According to r2SCAN+rVV10, a hafnium substitutional on titanium in Ti2Mo3Si3 (C2/c) (1 out of 8) (remark: doubtful: it includes the strain energy of another functional's geometry) has a substitution energy of 0.29 eV. At the rMS-RPBEl level, a potassium substitutional on strontium (16-fold site) in Sr3Ag11 (C2/m) (1 out of 6) (remark: doubtful: it includes the strain energy of another functional's geometry) shows a substitution energy of 1.61 eV. At the MS-B86bl level, a gold substitutional on tin in D019 Ti3Sn (1 out of 6) (remark: doubtful: it includes the strain energy of another functional's geometry) shows a substitution energy of 0.24 eV. At the PET-OMat-S (machine-learned potential) level, a gallium substitutional on platinum in PtZn7 (Fm-3m) (1 out of 4) shows a substitution energy of 1.67 eV. At the DFT (PBEsol) level, a beryllium substitutional on nickel in NiAl2O4 (nickel aluminate) (I4_1/amd) (1 out of 4) shows a substitution energy of -4.28 eV. At the PET-OMAD-S (machine-learned potential) level, a gold substitutional on molybdenum in MoAl5 (P6_322) (1 out of 8) shows a substitution energy of 1.59 eV. According to r2SCAN meta-GGA, a silver substitutional on nickel in Ni2SiO4 (nickel orthosilicate) (Fd-3m) (1 out of 8) has a substitution energy of 3.49 eV. According to SevenNet-0 (machine-learned potential), Ir substituting for Co (next to 4 Co, 4 Ru and 4 Ta) in Ta2Ru3Co3 (P-4m2) (1 in 12) has a substitution energy of -0.80 eV.